With r2SCAN+rVV10, we obtain for Co_3 adsorbed on TMS-functionalized α-cristobalite SiO2(101) (2.4 O-TMS and 2.4 OH groups per nm²) (remark: this method missed its lab check; reactions weren't searched for, so a lower one may exist) an energy of the surface-bond-breaking configuration relative to the lowest-energy intact configuration of -2.24 eV.